crystal  theory  Ta-C distance (reacting bond in the first reactant) [Å]  Ta-C Mayer bond order (reacting bond in the first reactant)  Hirshfeld charge on the Ta in the first reactant [e]  Al-Cl distance (reacting bond in the second reactant) [Å]  Al-Cl Mayer bond order (reacting bond in the second reactant)  Hirshfeld charge on the Al in the second reactant [e]
gas-phase ligand exchange TaH3Cp2 + AlCl3 → TaH3CpCl + AlCpCl2  ωB97X-D3(BJ)  2.38  2.00  0.25  2.07  1.27  0.54